PBEsol+DMFT predicts that Sc3CrN (Pm-3m) (remark: not the ground state) has a largest lasting moment of a d shell in the paramagnet of 4.393 μB and a largest instantaneous moment of a d shell of 4.478 μB.